Simulation summary

## SrRuO4F (No. 12), in the CaRuO4F lattice
AM05 results
total magnetic moment per atom: 0.1 μB per atom

## bcc elemental tantalum, under uniaxial strain of +2% in the [001] direction
r²SCAN results
ρ(300 K): 15 μΩ·cm
experiment: unstrained Ta (Im-3m): resistivity = 12.45 μΩ cm (293 K)

## ordered Cd0.25Zn0.75S0.25Te0.75 (No. 160)
PBEsol results
incompressibility: 53 GPa

## D022 VPt3, uniaxial strain ∥ [110]: +1.5%, transverse dimensions constant
r²SCAN results
lowest Γ-point phonon frequency excluding acoustic modes (imaginary reported as negative): 106.9 1/cm

## ordered ZrS0.5SeTe0.5 (No. 156)
rVV10 results
lowest Γ-point phonon frequency excluding acoustic modes (imaginary reported as negative): 25.08 1/cm

## B20 MnSi (P213)
r²SCAN results
lowest Γ-point phonon frequency excluding acoustic modes (imaginary reported as negative): 193.8 1/cm

## Ag2CuAl3 (Cmmm)
optB88-vdW results
calculated bandgap: 0.0 eV

## Ag2GeSSe2 (Imm2)
r²SCAN results
lowest Γ-point phonon frequency excluding acoustic modes (imaginary reported as negative): 14.63 1/cm

## AgInSSe (No. 9)
LAK results
remark: doubtful: it includes the strain energy of another functional's geometry
ΔHf: -0.7 eV/atom

## Cd2MgHg2ZnS6 (No. 8)
r²SCAN results
remark: without LO-TO splitting
top zone-centre optical mode: 354 1/cm

## Ta-W-Ag compound TaW3Ag2 (No. 65)
rVV10 results
remark: doubtful: it includes the strain energy of another functional's geometry
ΔHf: 0.4 eV/atom

## Pb-Sn compound PbSn (No. 187)
PBEsol results
electronic density of states near the Fermi level (within about 0.2 eV): 0.206 states/eV per atom
mean magnitude of the group velocity on the Fermi surface: 4.271 10⁵ m/s